DFT results

We ran r2SCAN molecular dynamics on the recoil ejection of H from the surface of rearranged form of amorphous HfO2 with F, then modified (added HF: 5.0 per nm²) (kick along the outward normal to the H atom, which has 1 H-F bond to the surface and lies 2.36 Å below the highest atom, 1.19 nm² cell at 0 K, one trajectory after a recoil of 6.498 eV) (remark: a learned potential made the glass) and found that its upward displacement of the H atom at 1.56 fs is 0.54 Å, its upward displacement of the H atom at 3.36 fs is 1.07 Å, its upward displacement of the H atom at 5.95 fs is 1.58 Å, its upward displacement of the H atom at 10.57 fs is 2.07 Å, its upward displacement of the H atom at 17.32 fs is 2.55 Å and its upward displacement of the H atom at 26.3 fs is 3.07 Å. We ran HISS on an N vacancy with added F near the interface of HfO2 on GaN(0001) (1.5 Å into the GaN from interface 1, the Ga face, (0001), of GaN against HfO2) (remark: one site in one model; the defect moves or rebonds away from this site; includes a wider rearrangement of the stack; not checked against measurements) and found that its energy of reaction for passivation, with the atomic chemical potential fixed by F₂ molecules and EF at the centre of the GaN band gap (negative if energy is released) is -3.54 eV and its passivation ΔE (exothermic negative) for reaction with HF giving off 1/2 H₂, Fermi level at gap center of GaN is -0.50 eV. When a single Al adatom on Ag(111) under 1.5% of biaxial tension is calculated with r2SCAN+rVV10 (remark: not checked against measurements), the hopping diffusion barrier E_hop along the lowest-barrier direction is 0.059 eV and the exchange diffusion barrier with a surface atom is 0.615 eV. When rutile TiO2 with 1 Y for Ti and 1 Sb for Ti in 16 formula units (lowest arrangement found, stress-free, space group Cm, the ideal rutile cell's axes a ≤ b) is calculated with r2SCAN+rVV10 (remark: this method missed its lab check; the rutile cell can't hold a distortion that may lower it; functionals disagree on how polar it is; the cell is polar, so this may be a frozen ferroelectric's response; undoped rutile TiO2 comes out much too soft), the a-axis soft-mode frequency is 27 cm^-1, the frequency of the soft mode polarized along b is 27 cm^-1, the frequency of the c-polarised soft phonon is 58 cm^-1, the fraction of the a-axis ionic permittivity due to the soft mode is 0.64, the fractional soft-mode contribution to ε_ion along b is 0.64 and the relative contribution of the soft mode to the lattice dielectric constant along c is 0.18. We ran r²SCAN on a freestanding 0.41-nm-thick (101̄1)-oriented thin film of vanadium disilicide (space group #180) (9-layer slab, Si-terminated on both sides, outermost Si–Si interlayer spacing 0.60 Å before relaxation, transport along [112̄3̄] at 300 K) (remark: not checked against measurements; magnetic here, unlike the bulk, perhaps spuriously) and found that its ballistic conductance per width G/W at -0.2 eV relative to the Fermi level is 1.18 G₀/nm, its ballistic conductance per width G/W at -0.1 eV relative to the Fermi level is 1.61 G₀/nm, its ballistic conductance per width G/W at +0.1 eV relative to the Fermi level is 0.943 G₀/nm and its ballistic conductance per width G/W at +0.2 eV relative to the Fermi level is 0.975 G₀/nm. We ran HSE06 on an O vacancy defect near the polar-face SiO₂/4H-SiC interface, model no. 4 (3.3 Å into the amorphous SiO2 from interface 1, the Si face, (0001), of 4H-SiC against SiO2, total charge 0, reaction: Si-Si + a free H atom → Si• + H-Si, or a bridge of H) (remark: one path at one site in one model; may include a change elsewhere in the stack; not checked against measurements) and found that its reverse activation energy is 2.26 eV. When the reaction O-GaEt2* + O3 → O-GaEt(OOOEt)* (oxidant's insertion; following O-H* + GaEt3 → O-GaEt2* + C2H6; the grafted Ga is bonded to one O and one OH of the surface) on α-cristobalite SiO2(101) with 4.9 single silanols per nm² (1.63 nm² cell) is calculated with transition-state theory on r2SCAN+rVV10 (remark: not checked against measurements; a barrierless path may exist; a higher saddle may lie on the way; one determinant describes ozone poorly; the saddle covers only a later part of the step), the log10 of the rate coefficient in s⁻¹ for crossing the barrier from the path's starting point at 100 °C is 11.6, the log10 of the rate coefficient in s⁻¹ for crossing the barrier from the path's starting point at 200 °C is 11.7, the log10 of the rate coefficient in s⁻¹ for crossing the barrier from the path's starting point at 300 °C is 11.7 and the log10 of the rate coefficient in s⁻¹ for crossing the barrier from the path's starting point at 400 °C is 11.8. We ran HSE06 on Tc on the Al site (Tc_Al) in α-aluminum(III) oxide (spin magnetic moments of 2 and 3 μB in charge states +2 and +1, respectively) and found that its charge-state transition level (+2/+1) referenced to the VBM is 1.05 eV and its charge-state transition level (+2/+1) under the CBM is 7.07 eV. We ran r2SCAN ΔSCF on r2SCAN+rVV10 geometries on a C atom (in C8H13Pt; bonded to H, 2 C and Pt; one of 2 alike) of reacted Pt(MeCp)Me3 (split into C8H13Pt (on Ga and N) and CH3 (on Ga)) on clean (101̄0)-oriented GaN surface (adsorbate coverage of 1.01 per nm²) (remark: its lab check passed, but had no case like this; other products may be lower) and found that its binding energy Eb of the carbon 1s level with respect to the vacuum level of the surface without adsorbates (calibrated to one measured line) is 289.71 eV. We ran PBEsol on layered hexagonal (held flat) AlN with Ga on 16.7% of the cation sites and La on 16.7% of the cation sites (stress-free, one quasi-random Al32Ga8La8N48 cell) (remark: not checked against measurements) and found that its energy above the wurtzite phase is 292.9 meV per formula unit. When an O atom (neighbours Ga at 1.85 Å (which has 5 O), Zn at 1.92 Å (4 O), In at 2.22 Å (6 O)) in a-InGaZnO₄ (cooling rate 3 K/ps) (pristine structure from quench run 5, 1 eV line broadening, absolute energy scale set by the measured peak of ZnO) is calculated with r2SCAN with a full core hole (remark: not checked against measurements; a learned potential made the glass), the maximum cross-section σ_max of the 1st of 3 O K-edge absorption peaks is 1.42 Mb, the O K-edge XAS intensity at the top of peak 2 of 3 (as a cross section) is 0.77 Mb and the σ_peak (O K-edge XAS, peak 3 of 3) is 0.44 Mb. When SiI3OCH(CH2N(CH3)2)(CH3) adsorbed on Ni/Si-terminated NiSi(111) precovered with 10.4 O per nm² (slab cell with a surface area of 1.54 nm²) is calculated with rev-vdW-DF2 (remark: the surface itself rearranges; the layer rearranges into a lower form than its reference; an adsorbed state may be short-lived; the layer has a lower arrangement that the search missed; may include a further rebuilding of the surface), the net Bader charge of the adsorbate is 0.12 e, the adsorption-induced work function change is -1.08 eV and the highest adsorbate normal-mode frequency (harmonic approximation) is 3076 cm^-1. When interstitial H near SiO₂ on polar Al₀.₂₅Ga₀.₇₅N faces (1.0 Å inside a-SiO₂, from interface 1, the metal face (0001) of Al₀.₂₅Ga₀.₇₅N against SiO₂, bonded to 1 O in the +1 charge state and to 1 Ga in the -1 state) is calculated with HISS (remark: one site in one model; the H stays a proton, with its electrons on the stack's own atoms; the same calculation in HSE06 missed its lab check), the U_eff (q = 0) is -1.50 eV. When Au in an interstitial position (Auᵢ) in indium monophosphide (charge state +1) is calculated with PBEsol (remark: rough, as an atom is too loosely held to be harmonic), the stretching force constant between gold and each of its 3 nearest phosphorus atoms is 3.3 eV/Å², the stretching force constant between gold and each of its 3 nearest indium atoms is 3.7 eV/Å² and the k_stretch(Au–P) for the 4th nearest P is 0.1 eV/Å². When MgZnO2 (Pmc21) with W on 6.25% of the Zn sites (1.3×10²¹ cm⁻³) (ordered alloy, periodic array of neutral dopants, at the undoped r2SCAN lattice, site symmetry 1, no spin-orbit coupling) is calculated with r²SCAN (remark: not checked against measurements; another form is close in energy, and other methods may prefer it), the M_tot per dopant is 2 μ_B, the spin magnetic moment at the W site is 1.39 μ_B and the magnetization on the sites adjacent to W is 0.13 μ_B. When randomly distributed substitutional Ar on Cu sites in copper (space group #225) (N_defects/N_sites = 2.9/100) is calculated with LDA on PBEsol geometries (remark: the lattice partly rebuilt itself on relaxing; a cell changed shape, which a film might not allow), the density of states at the Fermi level is 0.29 states/(eV atom). When a Zn substitutional (Zn_C) in carbon (space group #227) (charge -1, spin 1/2, about C3v symmetry, nucleus: C with 3 C at 1.49 to 1.51 Å and 1 Zn at 1.78 Å, 2.93 Å from the atom with the most spin, mean of 3 alike) is calculated with r2SCAN on HSE06 geometries (remark: in a test radical the isotropic part was over 25% off the all-electron value), the isotropic ¹³C hyperfine coupling constant is 6.35 MHz and the dipolar part of the ¹³C hyperfine interaction, (A∥ − A_iso)/2 is 6.52 MHz. When solid Cu3(C9H24N3Si2)2(hmds) (C9H24N3Si2 has SMILES CN(C)C(=N[Si](C)(C)C)[N-][Si](C)(C)C) (molecular crystal, SG C2/c, 2 f.u./primitive cell) is calculated with rev-vdW-DF2 (remark: this method missed its lab check on differences between like compounds; probably too high, as the crystal has no thermal expansion or disorder), the subl. entropy (298 K, 1 bar) is 272 J/(mol K). We ran DD-r2SCAN + one-dimensional multiphonon theory with HSE06 coupling on O in an interstitial position paired with O on the N site (Oᵢ–O_N) in β-trisilicon tetranitride (N site in a shell of 3 Si, mean radius 1.74 Å, charge states -2 and -3 with net moments of 1 μB and 0 μB respectively) (remark: one charge is never the lowest (negative U); one vibration describes it poorly; the repulsion is overstated; depends on where the coupling is taken; such values missed their lab check badly, and real capture can be far faster) and found that its σn (direct multiphonon, 300 K, q = -2) is 1.4e-19 cm². We ran r2SCAN + T-matrix and Boltzmann transport on Ir on the Ga site (Ir_Ga) in gallium monoarsenide (net charge +1, 1 unpaired e⁻, 1E20 defects/cc, free-carrier scattering omitted) (remark: this method missed its lab check on dopants that give free carriers; the defect's scattering is probably a little low; leaves out scattering by the defect's spin or reorientation; rough, as its electronic state depends on the k-points) and found that its lattice thermal conductivity κL at 200 K is 20.8 W m-1 K-1, its lattice thermal conductivity κL at 400 K is 13.4 W m-1 K-1 and its lattice thermal conductivity κL at 600 K is 9.89 W m-1 K-1. When Si on C's site next to interstitial H in 4H-SiC (space group P63mc) (on the quasi-cubic site of C, net spin 0 μB at charge +1 and 1 μB at charge 0, in a metastable form at charge 0) is calculated with HSE06 (remark: one charge is never the lowest (negative U); such values missed their lab check), the reorganization energy in charge state +1, from the optimized geometry of charge state 0 is 0.74 eV, the Huang–Rhys factor S for relaxation in charge state +1 from the geometry of charge state 0 is 8.2, the effective phonon energy ħΩ in charge state +1, along the +1/0 configuration coordinate is 87 meV, the reorganization energy in charge state 0, from the optimized geometry of charge state +1 is 0.55 eV, the Huang–Rhys factor S for relaxation in charge state 0 from the geometry of charge state +1 is 8.0 and the effective phonon energy ħΩ in charge state 0, along the +1/0 configuration coordinate is 64 meV. When the etch step (*Ge)GeCl3 + Cl(g) → *Ge• + GeCl4(g) (Cl• breaking the last Ge-Ge back bond) on H-terminated Ge(111) with one H per top-layer Ge atom (1.25 nm² slab cell) is calculated with rev-vdW-DF2//r2SCAN+rVV10 (remark: r2SCAN+rVV10 missed its lab check on barriers; a barrierless path may exist; any barrier to the etchant's arrival is left out; its electronic state is in doubt; semilocal DFT tends to lower or remove radicals' barriers; the saddle covers only a later part of the step), the activation barrier relative to the initial state is 0.17 eV and the overall activation barrier including product desorption (maximum energy increase from any state to a subsequent one) is 0.31 eV. We ran LAK ΔSCF on r2SCAN geometries on a Zn atom (neighbours O at 1.97, 2.03, 2.03, 2.12 and 2.31 Å; nearest metal Zn at 2.99 Å; 2.79 Å from the defect) at an O vacancy (charge +2; the missing O was bonded to 4 In; nearest metals In at 2.3 Å, In at 2.4 Å, In at 2.4 Å, Zn at 2.8 Å and In at 3.3 Å) in non-crystalline In–Ga–Zn oxide with [In]:[Ga]:[Zn] = 1:1:2 (remark: not checked against measurements; a learned potential made the glass; includes a lasting rearrangement of the glass; without the cell's charged background, about 0.2 eV higher per unit of positive charge) and found that its Zn 2p XPS binding energy shift vs. the mean over Zn atoms in the defect-free film is 0.35 eV. We ran r2SCAN+rVV10 on the etch step *OH + *OH → *O + H2O(g) (H2O forming from OH and a neighbouring OH; once the site has reacted with 2 HBr) on (110)-oriented RuO₂ with a clean surface (1.18 nm² slab cell) (remark: not checked against measurements; r2SCAN+rVV10's magnetism here may be an artefact; the initial surface may have a lower form) and found that its activation energy is 2.30 eV and its energy barrier of the back reaction from the adsorbed products is 1.25 eV.